compound; symmetry; system; method; result
RuCaBN; P4/nmm; iridium-for-ruthenium substitution (Ir_Ru), 25% Ir; HSE06; density of states within about 0.4 eV of the Fermi level 0.322 states/eV per atom
Ni4Co3Fe3; P3m1; -; HSE06; "density of states within about 0.4 eV of the Fermi level 0.440 states/eV per atom; spin polarisation near the Fermi level -49.85 %; largest spin moment on one atom 3.315 μB"